{"formula": "Ba2SrTaO6", "sg": "P2_1/c", "xc": "DFT-r2SCAN", "relative change in magnetic moment per unit volumetric strain, (dM/M)/(dV/V)": 0.27, "bulk modulus −V(∂P/∂V) [GPa]": 103}
{"formula": "MnRu5Al6", "sg": "Cmmm", "xc": "DFT-r2SCAN", "relative change in magnetic moment per unit volumetric strain, (dM/M)/(dV/V)": 0.74, "bulk modulus −V(∂P/∂V) [GPa]": 195}
{"formula": "YNi4Cu", "sg": "P-6m2", "xc": "DFT-r2SCAN", "relative change in magnetic moment per unit volumetric strain, (dM/M)/(dV/V)": 1.93, "bulk modulus −V(∂P/∂V) [GPa]": 156}
{"formula": "CeCu4Al8", "sg": "I4/mmm", "xc": "DFT-r2SCAN", "relative change in magnetic moment per unit volumetric strain, (dM/M)/(dV/V)": 0.66, "bulk modulus −V(∂P/∂V) [GPa]": 109}
{"formula": "Ni6GeTe2", "sg": "I4mm", "xc": "DFT-r2SCAN", "relative change in magnetic moment per unit volumetric strain, (dM/M)/(dV/V)": 11.0, "bulk modulus −V(∂P/∂V) [GPa]": 121}
{"formula": "ScMg2Ni9", "sg": "R-3m", "xc": "DFT-r2SCAN", "relative change in magnetic moment per unit volumetric strain, (dM/M)/(dV/V)": 1.64, "bulk modulus −V(∂P/∂V) [GPa]": 155}
{"formula": "Mg2MnTi3S8", "sg": "R-3m", "xc": "DFT-r2SCAN", "relative change in magnetic moment per unit volumetric strain, (dM/M)/(dV/V)": 0.12, "bulk modulus −V(∂P/∂V) [GPa]": 79.8}
{"formula": "Co3RuIr4", "sg": "P4/mmm", "xc": "DFT-r2SCAN", "relative change in magnetic moment per unit volumetric strain, (dM/M)/(dV/V)": 1.35, "bulk modulus −V(∂P/∂V) [GPa]": 286}
{"formula": "Mn4AuS8", "sg": "F-43m", "xc": "DFT-r2SCAN", "relative change in magnetic moment per unit volumetric strain, (dM/M)/(dV/V)": 0.77, "bulk modulus −V(∂P/∂V) [GPa]": 65.8}
{"formula": "Ti3Mn2Cu", "sg": "P4/mmm", "xc": "DFT-r2SCAN", "relative change in magnetic moment per unit volumetric strain, (dM/M)/(dV/V)": 3.26, "bulk modulus −V(∂P/∂V) [GPa]": 65.3}
{"formula": "Hf2MoIr", "sg": "Fm-3m", "xc": "DFT-r2SCAN", "relative change in magnetic moment per unit volumetric strain, (dM/M)/(dV/V)": 8.52, "bulk modulus −V(∂P/∂V) [GPa]": 201}
{"formula": "La3SnO3", "sg": "C2/m", "xc": "DFT-r2SCAN", "relative change in magnetic moment per unit volumetric strain, (dM/M)/(dV/V)": -4.40, "bulk modulus −V(∂P/∂V) [GPa]": 79.3}
{"formula": "CaBe2Ge2-type CeIr2Si2", "xc": "DFT-r2SCAN", "relative change in magnetic moment per unit volumetric strain, (dM/M)/(dV/V)": 2.98, "bulk modulus −V(∂P/∂V) [GPa]": 175}
{"formula": "Sc2Ti3Zn2", "sg": "R3m", "xc": "DFT-r2SCAN", "relative change in magnetic moment per unit volumetric strain, (dM/M)/(dV/V)": 13.2, "bulk modulus −V(∂P/∂V) [GPa]": 90.2}
{"formula": "Sc2ZrZn3", "sg": "P-3m1", "xc": "DFT-r2SCAN", "relative change in magnetic moment per unit volumetric strain, (dM/M)/(dV/V)": 3.96, "bulk modulus −V(∂P/∂V) [GPa]": 90.7}
{"formula": "Ba2SrSnN", "sg": "P4/mmm", "xc": "r2SCAN+rVV10", "relative change in magnetic moment per unit volumetric strain, (dM/M)/(dV/V)": 0.17, "bulk modulus −V(∂P/∂V) [GPa]": 40.3}
{"formula": "Sc2HfRu3Si3", "sg": "Amm2", "xc": "DFT-r2SCAN", "relative change in magnetic moment per unit volumetric strain, (dM/M)/(dV/V)": 4.81, "bulk modulus −V(∂P/∂V) [GPa]": 179}
{"formula": "Co2WAl", "sg": "P4/mmm", "xc": "DFT-r2SCAN", "relative change in magnetic moment per unit volumetric strain, (dM/M)/(dV/V)": 3.56, "bulk modulus −V(∂P/∂V) [GPa]": 181}
{"formula": "Co2Pd2Pt5", "sg": "P-1", "xc": "DFT-r2SCAN", "relative change in magnetic moment per unit volumetric strain, (dM/M)/(dV/V)": -0.05, "bulk modulus −V(∂P/∂V) [GPa]": 216}
{"formula": "Ti2PdAl3", "sg": "P63/mmc", "xc": "DFT-r2SCAN", "relative change in magnetic moment per unit volumetric strain, (dM/M)/(dV/V)": 1.44, "bulk modulus −V(∂P/∂V) [GPa]": 131}
{"formula": "MnPd3Au", "sg": "C2/c", "xc": "DFT-r2SCAN", "relative change in magnetic moment per unit volumetric strain, (dM/M)/(dV/V)": 0.28, "bulk modulus −V(∂P/∂V) [GPa]": 159}
{"formula": "Ni2IrSi", "sg": "Fmmm", "xc": "DFT-r2SCAN", "relative change in magnetic moment per unit volumetric strain, (dM/M)/(dV/V)": 4.11, "bulk modulus −V(∂P/∂V) [GPa]": 255}
{"formula": "TiMnNi2Pt2Al2", "sg": "P-4m2", "xc": "DFT-r2SCAN", "relative change in magnetic moment per unit volumetric strain, (dM/M)/(dV/V)": 0.95, "bulk modulus −V(∂P/∂V) [GPa]": 179}
{"formula": "HfNbMn", "sg": "Imma", "xc": "DFT-r2SCAN", "relative change in magnetic moment per unit volumetric strain, (dM/M)/(dV/V)": 1.75, "bulk modulus −V(∂P/∂V) [GPa]": 121}